First-principles data

non-crystalline In–Ga–Zn oxide with [In]:[Ga]:[Zn] = 2:1:1, Zn atom (bonded to 4 O; 3.30 Å from the defect) at interstitial H (charge -1; as H on metal; nearest metals Ga at 1.6 Å, In at 2.6 Å, Ga at 2.7 Å, Zn at 2.7 Å and Ga at 2.8 Å); LAK on r2SCAN geometries (remark: such values missed their lab check; a learned potential made the glass; usually not the lowest form at this charge); quadrupole coupling C_Q of ⁶⁷Zn: 14.6 MHz
a-In-Zn-O (cation ratio In:Zn = 2:1), Zn atom (bonded to 4 O; 2.44 Å from the defect) at interstitial H (charge -1; as a hydroxyl; nearest metals Zn at 2.3 Å, Zn at 2.4 Å, Zn at 2.7 Å, In at 2.7 Å and In at 3.0 Å); HSE06 on r2SCAN geometries (remark: such values missed their lab check; a learned potential made the glass; it may ionize in a larger cell; metals trap two of the electrons, and in HSE06 such forms are almost never as stable as charge +1); quadrupole coupling C_Q of ⁶⁷Zn: 35.8 MHz